Simulation summary

hybrid DFT (HSE06) predicts that Ta_{V} in calcium vanadium oxide CaV₂O₅ [Pmmn, No. 59] (1/8 substitution) (remark: doubtful: the run may have ended in a false, metastable or unconverged electronic or spin state) has a substitutional energy of 0.71 eV.
DFT (PBEsol) gives In_{Al} in Ca-Mg-Pt-Al compound CaMgPt₂Al₂ [P-3m1, No. 164] (1/12 substitution) a substitutional energy of 0.45 eV.
hybrid DFT (HSE06) gives Be_{Si} (site 2 of 2) in silicon diselenide (SiSe₂) [P2₁/c, No. 14] (1/8 substitution) (remark: doubtful: it includes the strain energy of another functional's geometry) a substitutional energy of 1.02 eV.
hybrid DFT (HSE06) predicts that Ga_{Si} (next to 5 Ni, 2 Pd and 2 Pt) in platinum palladium nickel silicide PtPd₂Ni₅Si₄ [Pm, No. 6] (1/8 substitution) has a substitutional energy of 0.31 eV.
rVV10 gives W_{Mo} (next to 2 Mo, 5 Se and 1 Te) in Mo₂Se₃Te [Pm, No. 6] (1/8 substitution) a substitutional energy of 0.37 eV.
r2SCAN+D4+SOC gives Li_{Ag} in Ag₂CuSbSe₄ [I-42m, No. 121] (1/8 substitution) (remark: doubtful: it includes the strain energy of another functional's geometry) a substitutional energy of -1.99 eV.
DFT (LDA) predicts that W_{In} in β-indium monoselenide (1/16 substitution) (remark: doubtful: it includes the strain energy of another functional's geometry) has a substitutional energy of 4.10 eV.
r2SCAN+rVV10 predicts that Au_{Ni} (site 1 of 3) in Ni-Cu compound Ni₃Cu [Pmm2, No. 25] (1/24 substitution) (remark: doubtful: it includes the strain energy of another functional's geometry) has a substitutional energy of 0.37 eV.